Within GW (G0W0 from PBE), Al₃In₂BN₆ (P1, no. 1) is found to have a calculated bandgap energy of 3.36 eV.